diffusion of the Ir vacancy along the coincidence interface of IrAl(110) with Ta-terminated WC-type TaN(0001), domain-matched at 9:16 surface unit cells, 5.9° twist, TaN carrying strains of -0.4% and -4.2%; r²SCAN (remark: this method missed its lab check; an idealized interface); segregation energy relative to the same defect in bulk IrAl (negative = favourable) 0.89 eV
diffusion of the interstitial N along the Σ3 (112)[1-10] symmetric tilt grain boundary in CsCl-type IrAl; r²SCAN (remark: not checked against measurements); segregation energy relative to the same defect in bulk IrAl (negative = favourable) -2.17 eV